With PBEsol ΔSCF on r2SCAN+rVV10 geometries, we obtain for an O atom (bonded to H and O, and to Hf of the surface; donating an H bond to O) of intact adsorbed H2O2 on bare, unpassivated (-111) surface of the monoclinic polymorph of HfO2 (adsorbed at an areal density of 0.76/nm²) (remark: its lab check passed, but had no case like this; at best metastable, as a reacted form is lower; less sure, as electrons probably drifted into a level that the hole pulls down) an O 1s binding energy (referenced to the vacuum level of the adsorbate-free surface, calibrated to one measured line) of 538.38 eV and an O 1s BE shift from the substrate signal of 2.73 eV.
With r2SCAN ΔSCF on r2SCAN+rVV10 geometries, we obtain for a surface O atom (bonded to Si, and to W of the adsorbate; 0.1 Å above the adsorbate-free surface's top heavy atom) beside the adsorbed product of the step O-WF5* + AlMe3 → O-WMeF4* + AlMe2F (earlier: WF6 binds at O-H and loses F as HF) on silanol-terminated SiO2 (α-cristobalite, (101) face) with 4.9 single ≡Si–OH sites per nm² (adsorbed at an areal density of 0.61/nm²) (remark: its lab check passed, but had no case like this; the product may have lower forms) an O 1s binding energy (referenced to the vacuum level of the adsorbate-free surface, calibrated to one measured line) of 538.44 eV, an O 1s BE shift from the substrate signal of 0.47 eV, an initial-state part of BE(O 1s) − BE(substrate O 1s) of 1.23 eV and a final-state contribution to the O 1s core-level shift relative to the substrate peak of -0.76 eV.
Calculations on a surface O atom (bonded to H and Zn, and to In of the adsorbate; accepting an H bond from O; 0.1 Å above the adsorbate-free surface's top heavy atom) beside the adsorbed product of the step O-H* + InMe3 → O-InMe2* + CH4 on hydroxylated wurtzite ZnO(10-10), with 3.0 terminal OH, 3.0 bridging OH and 3.0 H2O per nm² (coverage 0.75 per nm²) with r2SCAN ΔSCF on r2SCAN+rVV10 geometries (remark: its lab check passed, but had no case like this; the product may have lower forms) yield an O 1s binding energy (referenced to the vacuum level of the adsorbate-free surface, calibrated to one measured line) of 536.58 eV, an O 1s BE shift from the substrate signal of 1.62 eV, an initial-state part of BE(O 1s) − BE(substrate O 1s) of 0.44 eV and a final-state contribution to the O 1s core-level shift relative to the substrate peak of 1.18 eV.
With r2SCAN ΔSCF on r2SCAN+rVV10 geometries, we obtain for an O atom (in a molecule with no bond to the surface; bonded to C; accepting 2 H bonds from O) of intact adsorbed benzaldehyde on hydroxylated α-Al2O3(0001) slab carrying 15.3 bridging OH groups per square nanometer of surface (adsorbed at an areal density of 0.73/nm²) (remark: its lab check passed, but had no case like this; less sure, as electrons probably drifted into a level that the hole pulls down) an O 1s binding energy (referenced to the vacuum level of the adsorbate-free surface, calibrated to one measured line) of 536.29 eV, an O 1s BE shift from the substrate signal of 2.05 eV and a final-state contribution to the O 1s core-level shift relative to the substrate peak of -0.09 eV.